HSE06-D3(BJ)//r²SCAN+rVV10 gives (cyclopentadienyl)tris(dimethylamido)hafnium adsorbed on a full inhibitor layer of methanesulfonic acid (bound by MeSO3H + OH* → CH3SO3* + H2O; 3.4 per nm²) on amorphous SiO2 with 4.1 OH per 100 Å² of surface (1.45 nm² cell) (remark: not checked against measurements; one patch of a glass that a learned potential made; the slab has a lower form) a molecular adsorption energy (negative if bound) of -0.84 eV.

DFT (r2SCAN) predicts that an O atom (bonded to 1 Ga and 3 Zn; 3.22 Å from the defect) at an O vacancy holding two H (charge +2; as one H on metal and a hydroxyl; the missing O was bonded to 2 In, 1 Ga and 1 Zn; nearest metals In at 2.0 Å, Zn at 2.1 Å, Ga at 2.3 Å, In at 2.8 Å and Zn at 3.2 Å) in InGaZnO4 in the amorphous phase (remark: not checked against measurements; a learned potential made the glass; without the cell's charged background, about 0.2 eV higher per unit of positive charge; with the core hole its sign may differ) has an initial-state O 1s binding-energy shift (relative to its element's mean in the defect-free film) of 0.38 eV and an initial-state O 1s binding-energy shift (relative to the same atom without the defect) of 0.20 eV.

hybrid DFT (HSE06) gives a phosphorus-on-oxygen substitution in ferroelectric orthorhombic hafnium dioxide (on the 4a site with 3 Hf + 1 O neighbours at a mean 2.21 Å) a distance from the P atom to its nearest neighbour, Hf (charge -1) of 2.36 Å and a displacement of the P atom from the lattice site (charge -1) of 0.58 Å.